DFT results

We ran r²SCAN on YGe3 [Cmcm, No. 63] (biaxially strained by +1% in the (100) plane) and found that its a is 3.987 Å, its cell length b is 21.29 Å, its c lattice constant is 3.943 Å, its mass per unit volume is 6.087 g/cm3, its mean NN distance is 2.618 Å and its minimum first-shell coordination distance d_min of Y is 2.980 Å.
When ordered In0.75Ga0.25P0.25As0.75 [P3m1, No. 156] (biaxially strained by -1.5% in the (0001) plane) is calculated with rMS-RPBEl, the strain energy is 5.483 meV per atom and the avg. in-plane stress (+ = tension) is -2.225 GPa.
We ran r2SCAN+D3(BJ)-ATM on C12H12F4CuN2 [P-1, No. 2] (remark: doubtful) and found that its m_h* (harmonic average over directions) is 5.827 m₀.
When Ag2HfTeO6 [R3, No. 146] is calculated with MGGAC, the photon energy at which the absorption coefficient reaches 10 μm⁻¹ is 3.865 eV, the spectral reflectance at 589 nm is 12.39 %, the 589 nm refractive index is 2.085, the optical constant k at λ = 589 nm is 0.042, the 193 nm refractive index is 2.135 and the optical constant k at λ = 193 nm is 0.731.
We ran MS-PBEl on reidite (ZrSiO4) [I41/a, No. 88] (pressurized to 16 GPa) and found that its photon energy at which the absorption coefficient reaches 10 μm⁻¹ is 5.029 eV, its spectral reflectance at 589 nm is 12.49 %, its 589 nm refractive index is 2.093, its optical constant k at λ = 589 nm is 0.000, its 193 nm refractive index is 2.708 and its optical constant k at λ = 193 nm is 0.432. Experiment gives ZrSiO4 (zircon, I41/amd) at ambient pressure a refractive index of 2.
We ran HSE06 on ordered Al2Sn0.5Si0.5Se [I-4, No. 82] and found that its calculated energy band gap is 1.50 eV.
When HfAl2F8 [C2/m, No. 12] is calculated with PBEsol (remark: without LO-TO splitting), the top zone-centre optical mode is 617 cm-1.
We ran r²SCAN on NaScAs2O7 [C2, No. 5] (biaxially strained by -1% in the (001) plane) and found that its cell volume per atom is 13.0 Å^3/atom.